Simulation summary

compound, system, theory, remark, result
"cleavage of iodine from surface-bound SiH2I2, with SiH2I and I both staying adsorbed, on TaSi2(10-12) terminated by silicon", -, harmonic transition-state theory on r2SCAN+rVV10//rev-vdW-DF2, the same calculation in rev-vdW-DF2 missed its lab check on barriers; the surface itself rearranges; it probably has a faster way to split, "log10 of the reverse rate constant in s⁻¹ at 300 °C, per site at unit coverages 3.3"
amorphous Ta2O5 with 4.7 OH per nm², "reaction C5H13O3Si* + H2 → C5H14O3Si + H* at a full inhibitor layer of trimethoxy(propyl)silane (bound by Si(nPr)(OMe)3 + H* → SiC5H13O2* + CH4O; 1.6 per nm²), 1.27 nm² cell, gas at 10 Pa", transition-state theory on r2SCAN+rVV10, this method missed its lab check on layers' densities and losses; one patch of a glass that a learned potential made; the slab has a lower form; with estimated vibrations, log10 γ (γ = reaction probability per collision) at 250 °C -23.8